Calculated properties

amorphous indium gallium zinc oxide (In:Ga:Zn = 5:1:6 in atomic ratio) with interstitial chlorine (at a site where it rests at charge -1 as a chloride ion, with Cl bonded to Zn at 2.45 Å, Zn at 2.53 Å, In at 2.63 Å, In at 2.75 Å, Fermi level at the conduction band minimum, against ½Cl2) was studied in HSE06 (relaxed in HSE06) (remark: a learned potential made the glass; not checked against measurements; one site in one model), where its energy required to form the defect in charge state -1 equals -0.09 eV.
A Cd substitutional on W in WN [Pm$\bar{3}$m] (chemical potentials bounded by the elemental phases or spontaneous vacancy formation, competing compounds not considered) was studied in PBEsol on r2SCAN geometries (remark: not checked against measurements), where its solution energy of Cd under W-rich conditions, relative to bulk Cd equals 4.35 eV and its solution energy of Cd under N-rich conditions, relative to bulk Cd equals 3.26 eV.
Within HSE06 ΔSCF on r2SCAN+rVV10 geometries, a C atom (bonded to H and 2 C; one of 2 alike) of intact adsorbed pyrrole on hydroxylated monoclinic ZrO2(-111), with 4.5 bridging OH per nm² (coverage 0.75 per nm²) (remark: its lab check passed, but had no case like this) is found to have a C 1s binding energy (referenced to the vacuum level of the adsorbate-free surface, calibrated to one measured line) of 289.17 eV.
Os on Ge's site in rutile GeO2 [P42/mnm] (in its lowest form at each charge) was studied in DD-r2SCAN (remark: not checked against measurements), where its relaxation volume ΔV$_{rel}$ of the +2 charge state, Fermi energy at the valence band edge equals 4.8 Å^3, its relaxation volume for q = +2, E$_{F}$ at the CBM equals 21.5 Å^3, its slope of defect formation energy vs. (001) biaxial tensile strain, charge state +2, Fermi level at VBM equals -22 meV/% and its slope of defect formation energy vs. tensile strain, uniaxial stress along [100], charge +2, Fermi level at the valence band edge equals -6 meV/%.